Calculations on Hg2Zn4S2Te3Se [No. 8] with Stillinger-Weber (force field) yield a volume of 26 Å³/atom.
Calculations on CuBSe2 [No. 33] with SevenNet-l3i5 (machine-learned potential) yield a volume of 17 Å³/atom.
With GGA-PBEsol, we obtain for Hf2AlN MAX phase [No. 194] a volume of 15 Å³/atom.
With GGA-PBEsol, we obtain for ZrPt8 [No. 139] a volume of 15 Å³/atom.
Calculations on Co3Ga2Sn2 [No. 12] with r²SCAN yield a volume of 15 Å³/atom.
With GGA-PBEsol, we obtain for BaMg6Zn4 [No. 187] a volume of 21 Å³/atom.
Calculations on YNiGe2 [No. 63] with GGA-PBEsol yield a volume of 17 Å³/atom.
Calculations on CuAg2InTiSe4 [No. 111] with MACE-MPA-0 (machine-learned potential) yield a volume of 28 Å³/atom.
With PET-MAD-S 1.6 (machine-learned potential), we obtain for Ba3Mg3In2Ga [P-62m] a volume of 33 Å³/atom.
With GGA-PBEsol, we obtain for Sc2ZrNiCu2Al2Ga [No. 38] a volume of 16 Å³/atom.
With GGA-PBEsol, we obtain for ScTa3Ru4 [P4/mmm] a volume of 15 Å³/atom.
With PET-MAD-S 1.6+D3(BJ) (machine-learned potential), we obtain for Sr2Ag4TeS3 [No. 38] a volume of 23 Å³/atom.